Crystal; Symmetry; Case; Method; Nearest-neighbour distance d_NN of C (neighbour: Te), charge +3 [Å]; Nearest-neighbour distance d_NN of C (neighbour: Te), charge +2 [Å]; Nearest-neighbour distance d_NN of C (neighbour: Mg), charge +1 [Å]; Nearest-neighbour distance d_NN of C (neighbour: Te), charge 0 [Å]; Nearest-neighbour distance d_NN of C (neighbour: Mg), charge -1 [Å]; Nearest-neighbour distance d_NN of C (neighbour: Mg), charge -2 [Å]
CdMg₃Te₄; P4̄3m, #215; C interstitial (Cᵢ), ordered phase of the alloy; hybrid DFT (HSE06); 2.11; 2.08; 2.05; 2.03; 2.14; 2.10